compound; space group; case; method; remark; result
tetragonal Ni5Pt6Mn; #123; -; GGA-PBE; -; "electronic density of states near the Fermi level (within about 0.4 eV) 1.367 states/eV per atom; spin polarisation near the Fermi level -35.41 %; largest atomic spin magnetic moment 3.667 Bohr magnetons"
NbWMo2S8; P3m1; +1.5% biaxial strain in the (0001) plane; PBE+D3(BJ); doubtful: the average over energy may be far from the value at the Fermi level itself, and can even change the other way; electronic density of states near the Fermi level (within about 0.4 eV) 0.191 states/eV per atom
hexagonal ordered Ta0.5Nb0.5N; #174; -0.8% biaxial strain in the (0001) plane; GGA-PBE; -; electronic density of states near the Fermi level (within about 0.4 eV) 0.125 states/eV per atom
Ga3SbB2N6; P3m1; -; LDA; -; electronic density of states near the Fermi level (within about 0.4 eV) 0.222 states/eV per atom
orthorhombic InSb (indium antimonide); #59; -; r²SCAN; doubtful; electronic density of states near the Fermi level (within about 0.4 eV) 0.537 states/eV per atom
orthorhombic PtCoFe2; #25; +1.6% biaxial strain in the (001) plane; PBE+rVV10L; -; "electronic density of states near the Fermi level (within about 0.4 eV) 0.727 states/eV per atom; spin polarisation near the Fermi level -54.12 %; largest atomic spin magnetic moment 2.878 Bohr magnetons"
WGeSi; Ibam; -; r²SCAN; -; electronic density of states near the Fermi level (within about 0.4 eV) 0.154 states/eV per atom
trigonal ordered Ta0.5Nb0.5MoCo4; #156; +2% uniaxial strain along [1-100]; r²SCAN; -; "electronic density of states near the Fermi level (within about 0.4 eV) 1.117 states/eV per atom; spin polarisation near the Fermi level -27.64 %; largest atomic spin magnetic moment 1.893 Bohr magnetons"
monoclinic Ti3NbHf2C6; #12; -; GGA-PBEsol; -; electronic density of states near the Fermi level (within about 0.4 eV) 0.214 states/eV per atom
Fe13Sn3; Pm-3m; on the lattice of Fe13Ge3; GGA-PBE; -; "electronic density of states near the Fermi level (within about 0.4 eV) 0.895 states/eV per atom; spin polarisation near the Fermi level -2.09 %; largest atomic spin magnetic moment 2.472 Bohr magnetons"
orthorhombic Co2Sc3Ge3; #63; +1% biaxial strain in the (001) plane; r²SCAN; -; "electronic density of states near the Fermi level (within about 0.4 eV) 0.611 states/eV per atom; ΔE vs. the undeformed cell 2.094 meV atom⁻¹; average in-plane stress (tensile positive) 2.223 GPa"
Ir3O4; Fd-3m; on the lattice of Co3O4; GGA-PBE; -; electronic density of states near the Fermi level (within about 0.4 eV) 0.410 states/eV per atom